Computed values

At the HSE06 hybrid DFT level, a neutral vacant Pd site (Va_Pd) (4-fold site) in tetragonal SrPd2GaSi in P4/nmm (40-atom supercell, elemental reference states) (remark: doubtful: it includes the strain energy of another functional's geometry) shows an E_form of 2.30 eV.